First-principles data

crystal, symmetry, case, method, remark, result
the gas-phase insertion SiF4 + SiF2 → SiF3SiF3, -, -, ωB97M-V//ωB97X-D3(BJ), -, reaction enthalpy at 298 K -98.1 kJ/mol; Gibbs energy of reaction at 100 °C and 1 bar -39.1 kJ/mol; Gibbs energy of reaction at 200 °C and 1 bar -22.7 kJ/mol; Gibbs energy of reaction at 300 °C and 1 bar -6.4 kJ/mol; Gibbs energy of reaction at 400 °C and 1 bar 9.8 kJ/mol
anatase-type TiO₂ with Ti-site co-doping by 1 Mg and 2 Sb per 16 formula units, -, "most stable of the configurations tested, unstressed, C2 space group, axes in the ideal anatase setting with a ≤ b", PBEsol, the same calculation in PBEsol on the r2SCAN+rVV10 structure missed its lab check, optical permittivity along a 6.01; optical permittivity along b 6.01; optical permittivity along c 5.72
AuAl2, Fm-3m, "Pt on Au's site, rich limits set by the pure elements or spontaneous vacancies, ignoring other compounds", r²SCAN, not checked against measurements, "solution energy (Au-rich, Pt from bulk Pt) -1.58 eV; solution energy (Al-rich, Pt from bulk Pt) -3.03 eV"
C diffusion along the Σ13 (510)[001] symmetric tilt grain boundary in fcc Cu, -, -, PBEsol, the same calculation in r2SCAN missed its lab check, migration barrier of the interstitial C (along [001]) 0.63 eV; migration barrier of the interstitial C (along [1-50]) 1.51 eV
second transition state in the aqueous cleavage of the Si-C bond of Si(OH)F2-CH2SiH3 (a cluster model of SiC or SiCO) by HF with H3O⁺, -, "3 further explicit waters, etchant at 1 mol/L, its parts already together, associative path; at this point: Si-O forms, Si-C breaks and H transfer", ωB97M-V/SMD//B3LYP-D4, -, Si-C Wiberg bond order (bond to the leaving group) 0.49; intrinsic atomic orbital charge on the central Si 1.97 e; intrinsic atomic orbital charge on the leaving C -1.07 e
amorphous InGaZnO4 of low density (5.53 g/cm³), -, "O atom (bonded to 1 In and 2 Zn; 2.79 Å from the defect) at interstitial H (charge +1; as a hydroxyl; nearest metals Ga at 2.3 Å, Zn at 2.4 Å, Zn at 2.5 Å, Zn at 2.5 Å and Ga at 2.9 Å)", r²SCAN, "not checked against measurements; a learned potential made the glass; without the cell's charged background, about 0.2 eV higher per unit of positive charge; with the core hole its sign may differ", initial-state O 1s binding-energy shift (relative to its element's mean in the defect-free film) -0.11 eV; initial-state O 1s binding-energy shift (relative to the same atom without the defect) 0.60 eV
bare monoclinic WO3(001), -, "etch step F2(g) → F (on 1 O) + F (on 1 W) (F2 breaking its F-F bond), 1.08 nm² cell", transition-state theory on ωB97M-V//r2SCAN+rVV10, not checked against measurements; a lower path may exist, "log10 of the rate of crossing the barrier in s⁻¹ (from the gas at 1 Torr, per free site, 25 °C) -8.9; log10 of the rate of crossing the barrier in s⁻¹ (from the gas at 1 Torr, per free site, 250 °C) -4.3; log10 of the rate of crossing the barrier in s⁻¹ (from the gas at 1 Torr, per free site, 600 °C) -1.7; log10 of the rate constant of crossing the barrier in s⁻¹ (from the adsorbed state, 25 °C) -2.0; log10 of the rate constant of crossing the barrier in s⁻¹ (from the adsorbed state, 250 °C) 3.7"
sinoite (disilicon dinitride oxide), -, "F_O–P_Si pair, most stable geometry for each charge state", HSE06, the supercell may bias an open shell's anisotropy; not checked against measurements, transition level above the valence band top at a hydrostatic volume change of -1.5% (+1/0) 2.298 eV; transition level above the valence band top at a hydrostatic volume change of +1.5% (+1/0) 2.164 eV; transition level above the valence band top at -2% biaxial strain in the (001) plane (+1/0) 2.446 eV; transition level above the valence band top at +2% biaxial strain in the (001) plane (+1/0) 2.123 eV; transition level above the valence band top at -1% strain under uniaxial stress along [100] (+1/0) 2.248 eV; transition level above the valence band top at +1% strain under uniaxial stress along [100] (+1/0) 2.197 eV
CO adsorbed on Mo(110) precovered with 2.3 acac per nm², -, "1.75 nm² cell, acac: acetylacetonate", r2SCAN+rVV10//rev-vdW-DF2, the same calculation in rev-vdW-DF2 missed its lab check on clean surfaces; the layer has a lower arrangement that the search missed; the clean surface's cell may differ in width, change in adsorption energy from the clean surface (positive if weaker) -0.13 eV
diffusion of the pair of substitutional Si and a vacancy on Ta sites along the (10-12) twin boundary in WC-type TaN, -, -, r²SCAN, not checked against measurements, migration barrier (along [1-210]) 3.49 eV; migration barrier (along [10-1-1]) 4.13 eV
clean monoclinic HfO₂(1̄11) surface, -, "band of the antisymmetric N-C stretch of CH3 bonded to N (mixed with the rock of CH3 bonded to N; one mode per cell) at the reacting site after the step SiMe3(NMe2) → SiMe3* + NMe2*, cell area 1.3 nm²", rev-vdW-DF2, the product may have lower forms, mean length of the stretching bonds 1.479 Å
single Co adatom on 1.5% biaxially tensile-strained Ti(0001), -, -, r2SCAN+rVV10, "this method missed its lab check on metal adatoms; the adatom is metastable, as it's lower once it enters or rearranges the surface; functionals disagree on its spin", adsorption energy from the free atom (negative if bound) -4.097 eV
amorphous In-Zn oxide (In:Zn = 1:5), -, "Zn atom (bonded to 5 O at 2.03 to 2.28 Å), defect-free, quenched sample 5", LAK on r2SCAN geometries, such values missed their lab check; a learned potential made the glass, quadrupole coupling C_Q of ⁶⁷Zn 18.4 MHz
the reaction H2* → 2 H* on Ni-terminated δ-Ni2Si(100) (axes b < a < c) precovered with 13.4 Si per nm², -, 1.05 nm² cell, RPBE//rev-vdW-DF2, not checked against measurements; the surface itself rearranges, reaction energy (each species adsorbed separately) -1.29 eV
"regular Si-Si bond + H, near the SiO₂/Si₀.₇₅Ge₀.₂₅(001) interface (Si₀.₇₅Ge₀.₂₅ strained to Si)", -, 1.6 angstroms inside the Si₀.₇₅Ge₀.₂₅ from interface 1, r²SCAN, one site in one model; its depth differs with its charge; not checked against measurements, binding energy (positive if bound) relative to interstitial H 8.3 Å into the Si0.75Ge0.25 (Fermi level at the CBM of Si0.75Ge0.25) 0.21 eV
C substituting for Si at the coincidence interface of Si-terminated NiSi2(111) with Ta-terminated WC-type TaN(0001), -, "substituting on the most open Si site, one solute atom per 0.88 nm², matched at 7:12 surface cells, rotated by 10.9°, TaN strained by -1% and -1%", r²SCAN, "not checked against measurements; an idealized interface, with no sites tried inside the TaN", "segregation energy from its most stable form, off the lattice sites beside an empty Si site, in bulk NiSi2 (negative if bound) -0.91 eV"
amorphous 3:1:2 indium-gallium-zinc oxide, -, "interstitial H (charge 0; as H on metal; nearest metals Zn at 1.9 Å, In at 2.1 Å, In at 2.4 Å, Zn at 2.8 Å and In at 3.3 Å)", HSE06, not checked against measurements; a learned potential made the glass; the structure isn't a minimum in HSE06, "energy relative to the mean of the two neighbouring charge states (positive if this form is never stable, counting only the hydride at -1) 2.33 eV"
Hf(NH₃)Br₂* → Hf(NH₃)Br* + Br* on Hf/N-terminated HfN(100), -, -, RPBE//rev-vdW-DF2, -, activation barrier from the adsorbed reactant 0.65 eV
La on Hf's site near the interface of monoclinic HfO2(001) on amorphous SiO2, -, "d = 0.9 Å from interface 2 into the monoclinic HfO₂ layer, site with 7 O nearest neighbours", HSE06, one site in one model; shallow levels aren't counted, stable charge with the Fermi level at the VBM of monoclinic HfO2 1 e; stable charge with the Fermi level at the CBM of monoclinic HfO2 -1 e
the reaction Si3H8* → SiH3SiH2SiH2* + H* on Si-terminated Mo3Si(110) precovered with 14.8 F per nm², -, 1.35 nm² cell, RPBE//rev-vdW-DF2, "the layer has a lower arrangement that the search missed; the surface itself rearranges; counts from the reactant's rearranged layer; the top may be too high, as its layer is in a higher form than the reactant's; may include a further rebuilding of the surface; any barrier to entering the layer is left out", energy of the transition state relative to the gas-phase reactant 1.58 eV
an O vacancy in amorphous In2O3, -, 180-atom sample no. 2, DD-PBE0, a learned potential made the glass; not checked against measurements, "transition level below conduction band (+2/0, between each charge's most stable site) -0.50 eV"
clean InAs(001)-β2(2×4), -, "reaction Zn(CH3)2(g) → ZnCH3* + CH3* (dissociative adsorption; ZnCH3 goes to the As atom and CH3 to the In atom) at a threefold atom at the trench's edge and the dimer atom that it bears (bare In and bare As), 2.96 nm² surface cell", r2SCAN+rVV10, -, zero-point correction to the activation barrier (from the adsorbed state) 0.00 eV; zero-point correction to the transition-state energy (relative to the separated reactants) 0.02 eV; zero-point correction to the adsorption energy before reaction 0.02 eV; zero-point correction to the reaction energy (from the separated reactants to the product) 0.04 eV
beta-Ga2O3, C2/m, "Be on Ga's site next to F on O's site, charge 0, at a 4-fold site of Ga and a 3-fold site of O, Cs symmetry, atom: the defect's Be, with 3 O as neighbours", r²SCAN, -, "single-atom (Einstein) wavenumber (stiffest axis, with all other atoms held) 803 cm-1; single-atom (Einstein) wavenumber (middle axis, with all other atoms held) 733 cm-1; single-atom (Einstein) wavenumber (softest axis, with all other atoms held) 405 cm-1"
amorphous 2:3:1 indium-gallium-zinc oxide, -, "Ga atom (neighbours O at 1.83, 1.86 and 1.89 Å; H at 1.62 Å; nearest metal Ga at 2.81 Å; 1.62 Å from the defect) at an O vacancy with one H 3.4 Å away (charge -1; as H on metal; the missing O was bonded to 2 In, 1 Ga and 1 Zn; the metals nearest to the vacant site are In at 1.5 Å, In at 1.8 Å, In at 2.6 Å, In at 2.8 Å and Ga at 3.4 Å)", LAK ΔSCF on r2SCAN geometries, "not checked against measurements; a learned potential made the glass; metals trap two of the electrons, and in HSE06 such forms are almost never as stable as charge +1; without the cell's charged background, about 0.2 eV higher per unit of positive charge", core-level Ga 2p binding-energy shift (relative to its element's mean in the defect-free film) -0.20 eV